[DFT-r2SCAN] ZrS2 (P4_2/nmc) (remark: doubtful: it includes the strain energy of another functional's geometry): energy relative to the Fm-3m structure = -64.03 meV/atom
[DFT (LDA)] BaSrZr2O6 (P4/mmm) (remark: doubtful: it includes the strain energy of another functional's geometry): energy relative to the Fm-3m structure = -3.51 meV/atom
[revTPSS] Cu2Te (I4_1/amd) (remark: doubtful: it includes the strain energy of another functional's geometry): energy relative to the Fm-3m structure = 86.42 meV/atom
[DFT-PBEsol] Ba2TiRuO6 (Fm-3m), started as I4/m (remark: doubtful: it includes the strain energy of another functional's geometry): energy relative to the Fm-3m structure = -0.01 meV/atom